Within DFT (PBE), Y2Sc2In2GaN7 [Imm2] (remark: doubtful: it includes the strain energy of another functional's geometry) is found to have an energy of mixing from Y2Sc2In3N7 and Y2Sc2Ga3N7 in the Imm2 structure of 17.69 meV/atom.